Calculated properties

Within revPBE+D3(BJ), rhombohedral ordered In0.5Al0.5N (R3m) is found to have an electron band mass of 0.14 m0.
Within optB86b-vdW, tetragonal Ga2AlN3 (I-4m2) (lattice fixed to that of In2AlN3) is found to have an electron band mass of 0.10 m0.
Within DFT-LDA, tetragonal GaAl2N3 (I4/mmm) (biaxially strained by -2.25% in the (100) plane) (remark: doubtful) is found to have an electron band mass of 0.36 m0.
Within r²SCAN, B1 sodium bromide is found to have an electron band mass of 0.32 m0.
In the lab, GaP (F-43m) shows an electron mass of 0.35 m_e (zincblende). Within GGA-PBEsol, cubic gallium(III) phosphide is found to have an electron band mass of 0.31 m0.
Ga4AsP3 (P-43m) was studied in GGA-PBEsol, where its electron band mass equals 0.27 m0.
Within PBE+D3(BJ), wurtzite beryllia is found to have an electron band mass of 0.60 m0.
Within GFN1-xTB (tight binding), InB3N4 (P-43m) (-0.75% biaxial strain in the (001) plane) (remark: doubtful) is found to have an electron band mass of 0.63 m0.
trigonal YScGaN3 (P3m1) (biaxially strained by -1.5% in the (0001) plane) was studied in GGA-PBEsol, where its electron band mass equals 0.34 m0.
Within mBJ, NaN3 (R-3m) (+2% uniaxial strain along [0001]) is found to have an electron band mass of 2.12 m0.
As measured, SiO2 (amorphous) has an electron mass of 0.5 m_e (film, tunnelling effective mass, thermally grown thin oxide, Fowler-Nordheim tunnelling). Within DFT-LDA, beta-cristobalite silicon dioxide (I-42d) is found to have an electron band mass of 0.55 m0.
Within GGA-PBEsol, rock-salt strontium selenide (-0.75% uniaxial strain parallel to [001]) (remark: doubtful) is found to have an electron band mass of 0.37 m0.